{"formula": "MgCd5S4TeSe", "sg": "Cm", "xc": "LAK", "remark": "doubtful: it includes the strain energy of another functional's geometry", "mixing energy relative to MgCd5S4Te2 and MgCd5S4Se2 in the Cm structure [meV per atom]": 5.127}